Compound, Space group, Theory, Computed band gap [eV]
RuIr2O7, C222_1, r²SCAN+rVV10, 0.0